crystal  symmetry  case  method  remark  result
cubic C  #227  manganese at a substitutional site, q = -1, n_def = 1 × 10²⁰ cm⁻³, no scattering by free carriers  PBEsol (partly with r2SCAN force constants) + T-matrix and Boltzmann transport  the same calculation in r2SCAN missed its lab check on dopants that give free carriers; from a small supercell, whose images affect the defect strongly  lattice thermal conductivity at 300 K (free paths limited by boundaries to 20 nm) 63.6 W/(m K); lattice thermal conductivity at 300 K (free paths limited by boundaries to 100 nm) 168 W/(m K); lattice thermal conductivity at 300 K (free paths limited by boundaries to 1000 nm) 321 W/(m K)
amorphous InGaZnO4 cooled from the melt at 270 K/ps  -  O atom (neighbours Ga at 1.92 Å (which has 4 O), Zn at 1.96 Å (4 O), Zn at 2.07 Å (4 O), Zn at 2.08 Å (4 O); 2.9 Å from the defect) at an O vacancy (charge +2; the missing O was bonded to 2 In and 2 Zn; nearest metals In at 2.4 Å, Zn at 2.4 Å, In at 2.4 Å, Zn at 2.5 Å and Zn at 3.2 Å)  LAK ΔSCF on r2SCAN geometries  not checked against measurements; a learned potential made the glass; without the cell's charged background, about 0.2 eV higher per unit of positive charge  core-level O 1s binding-energy shift (relative to its element's mean in the defect-free film) 0.87 eV
rock salt Ga0.75Sc0.25N with Y on 8.33% of the cation sites  -  stress-free, one quasi-random Ga32Sc12Y4N48 cell  r2SCAN+rVV10  -  mean Bader charge of Ga 1.68 e; mean Bader charge of Sc 1.92 e; mean Bader charge of Y 2.00 e; mean Bader charge of N -1.77 e
(2×2) phase of fcc-site O on Ir(111) at 1/4 ML coverage  -  surface O atom (bonded to 2 Ir, and to Si of the adsorbate; 0.5 Å above the adsorbate-free surface's top heavy atom) beside reacted SiH4 (split into SiH2 (on Ir and O) and 2 × H (on Ir)), adsorbed at an areal density of 0.98/nm²  r2SCAN+rVV10  other products may be lower  shortest bond length O-Ir 2.16 Å; longest bond length O-Ir 2.22 Å; bond length O-Si (to the adsorbate) 1.68 Å
single Au adatom on a freestanding 1T-ZrS2 monolayer  -  -  dielectric-dependent range-separated hybrid r2SCAN  a shallow level, mostly set by the cell's size; depends on the cell's size; such values missed their lab check  transition level above valence band (+1/0) 2.19 eV; transition level below conduction band (+1/0) 0.67 eV; transition level relative to the vacuum level (+1/0) -5.31 eV
H2O/a-HfO2, clean amorphous surface  -  adsorbed without dissociation, 0.84/nm²  r2SCAN+rVV10  one small patch, and a learned potential made the glass; at best metastable, as a reacted form is lower in r2SCAN+rVV10  deformation energy of the surface 0.34 eV; deformation energy of the adsorbate 0.13 eV; interaction energy of the deformed adsorbate and surface -2.26 eV; nonlocal dispersion term of the adsorption energy -0.14 eV; zero-point energy change on adsorption 0.10 eV; highest harmonic wavenumber of the adsorbate 3519 cm-1
SiO2 in a low-density amorphous state  -  one HCl molecule, energetically preferred site in one glass model, centered 3.28 Å from the nearest atom of the unperturbed network, closest approach H–O at 2.03 Å, guest at rest  r2SCAN+rVV10  the glass is a bond-switching model  Bader charge of the molecule 0.00 e; bond length in the molecule 1.290 Å; largest displacement of an atom of the glass 0.06 Å; strain energy of the glass 0.02 eV
oxidative addition reaction Co(CH2CHCH2)(CO)2 + SiH2Cl2 → CoH(CH2CHCH2)(SiHCl2)(CO)2 in the gas phase  -  -  collision-limit rate theory on ωB97M-V//ωB97X-D3(BJ)  this method missed its lab check on rates; no saddle was found, and the real rate may be far lower; a species has a lower, rearranged form; may be far slower at low pressure; the bond is only partly broken in the product  log10 of an upper bound on the rate constant in cm³ molecule⁻¹ s⁻¹ (100 °C, high-pressure limit) -9.6; log10 of an upper bound on the rate constant in cm³ molecule⁻¹ s⁻¹ (200 °C, high-pressure limit) -9.9; log10 of an upper bound on the rate constant in cm³ molecule⁻¹ s⁻¹ (300 °C, high-pressure limit) -10.6; log10 of an upper bound on the rate constant in cm³ molecule⁻¹ s⁻¹ (400 °C, high-pressure limit) -11.2